compound & case & method & remark & result \\
\hline
a regular Si-O bond near the interface of amorphous SiO2 on amorphous InGaZnO4 (model 2) & 2.1 Å into the amorphous SiO2 from interface 1, total charge 0, reaction: Si-O + H2 → Si-H + H-O & HISS + transition-state theory with a kT/h prefactor & one path at one site in one model; may include a change elsewhere in the stack; the reactants have a lower arrangement; not checked against measurements & log10 of the forward rate constant (s⁻¹) from the ZPE-corrected barrier at 125 °C -20.9; log10 of the forward rate constant (s⁻¹) from the ZPE-corrected barrier at 400 °C -6.8 \\
near-interface dangling-bond defect on a Si atom bonded to three C atoms, in SiO$_{2}$ on the polar (0001)/(000-1) surfaces of 4H-SiC & 0.8 Å into the 4H-SiC from interface 1, the Si face, (0001), of 4H-SiC against SiO2, total charge 0, reaction: Si-Cl + H2O → Si-OH + HCl & HISS + transition-state theory with a kT/h prefactor & one path at one site in one model; an end point may not be fully relaxed; not checked against measurements & log10 of the forward rate constant (s⁻¹) from the ZPE-corrected barrier at 125 °C -9.1; log10 of the forward rate constant (s⁻¹) from the ZPE-corrected barrier at 400 °C 0.1; log10 k$_{r}$ (s⁻¹, ZPE-corrected, T = 125 °C) -14.3; log10 k$_{r}$ (s⁻¹, ZPE-corrected, T = 400 °C) -3.0 \\